ordered IrTe1.5Se1.5 in Pmn21 by r²SCAN+rVV10 -> density 9.04 g/cm³, energy above competing phases -3 meV/atom, cohesive energy 4.13 eV/atom
La3ZnAlSeS6 in P21, (001) surface by r²SCAN+rVV10 -> semilocal electron affinity 3.22 eV, semilocal ionisation energy 5.75 eV
orthorhombic antiperovskite Ba3SiO, (100) slab by r²SCAN+rVV10 -> surface energy 0.6 J/m2
ZrPdCuAu in Pmn21 by DFT (r2SCAN) -> formation energy -0.5 eV/atom
CaPd2Ga2 in I4/mmm, (104) surface by DFT (r2SCAN) -> surface energy 1.0 J/m2
Ca2PdSn(SO4)6 in R3 by r²SCANh -> magnetic moment 0.0 μB/atom
In2TiO5 in Pnma by r²SCAN+rVV10 -> volume 12 Å³/atom
Mg2CdS3 in Fdd2 by hybrid DFT (HSE06) -> magnetic moment 0.0 μB/atom
LiMg2Al9Sb8Te4 in I222, (031) slab by r²SCAN+rVV10 -> surface energy 0.6 J/m2
K2Li3MnO4 in P42/nnm by r²SCAN+U -> magnetic moment 0.0 μB/atom
Ba2GaNbO6 in P-3m1, (11-20) slab by DFT (r2SCAN) -> surface energy 1.0 J/m2
Cs3Li2CuSeS2 in P21/m by hybrid DFT (HSE06) -> calculated band gap 3.1 eV
CdZnSn2N4 in Pc by QSGW with the vertex -> band gap by QSGW with the vertex 1.56 eV, least direct gap by QSGW with the vertex 1.56 eV
ordered Ta4Se0.5S0.5 in P21/m by DFT (r2SCAN) -> mean surface energy of the equilibrium shape 1.34 J/m², share of the equilibrium shape on its main form of face 50 %, flatness of the equilibrium shape 2.03, elongation of the equilibrium shape 1.22, sphericity of the equilibrium shape 0.81, formation energy of a 5 nm particle -0.064 eV per atom
KBe6I13 in R-3, (11-20) slab by r²SCAN+rVV10 -> adsorption energy of CO by the try's functional -0.10 eV
K2V2Mo2SiO12 in P212121 by hybrid DFT (HSE06) -> calculated band gap 2.1 eV
Si16C15N in Cm by HSEsol -> calculated band gap 1.5 eV
ZnGa6SnAs8 in F-43m by r²SCAN+rVV10 -> bulk modulus 71 GPa
Pb2PtSn3O12 in Cmmm by the study of doping limits (r²SCAN+rVV10, against HSE06's band edges) -> p-type doping limit above the valence-band top -0.29 eV, n-type doping limit below the conduction-band bottom -1.52 eV
CsCl-type CoSi in Pm-3m by DFT (r2SCAN) -> spin polarisation of the current, negative for the minority spin 65 %, lowest plasma frequency of any direction 4.88 eV, highest plasma frequency of any direction 4.88 eV, resistivity times mean free path 17.8 10⁻¹⁶ Ω m², resistivity times mean free path, along the best axis 17.8 10⁻¹⁶ Ω m², resistivity times mean free path, along the worst axis 17.8 10⁻¹⁶ Ω m²
Cs3(SH)2(SeH) in P-1 by hybrid DFT (HSE06) -> formation energy -0.8 eV/atom
LaBi3O6 in Ia-3 by DFT-PBEsol -> shear modulus 29 GPa, Young's modulus 80 GPa
SnGe8S12 in P312 by DFT (r2SCAN) -> magnetic moment 0.0 μB/atom
Pt8Zn in I4/mmm by DFT (r2SCAN) -> formation energy -0.2 eV/atom
Ca2AlO3Cl in P4/nmm by r²SCAN+rVV10 -> shear modulus 56 GPa, Young's modulus 133 GPa
Ag2ZnBe3Al2Te8 in P1 by hybrid DFT (HSE06) -> calculated band gap 2.4 eV
BiTaO4 in P-1 by r²SCAN+rVV10 -> formation energy -2.5 eV/atom
CoAl3O6 in P2 by hybrid DFT (HSE06) -> calculated band gap 4.4 eV
CoSn in P63/mmc by DFT (r2SCAN) -> volume 17 Å³/atom
C40 TiSi2, (10-11) slab by RPBE (remark: on (10−11), next to Ti) -> barrier to splitting gaseous H2 in RPBE 0.35 eV, transition-state energy for splitting H2 in RPBE 0.35 eV
CuMg13HfTaMo4N20 in P21, (100) surface by DFT (r2SCAN) -> ionization potential 3.9 eV
Li5ZnNbN4 in Pmmn by DFT (r2SCAN) -> magnetic moment 0.0 μB/atom